Simulation summary

Calculations on Si substituting for Al at the Σ3 (112)[1-10] symmetric tilt grain boundary in CsCl-type RuAl (1.15 solute atoms per nm²) with RPBE (remark: not checked against measurements; the solute's site lies off the boundary plane) yield an E_seg at the most stable site vs. the same site type in bulk RuAl (negative if bound) of 0.07 eV.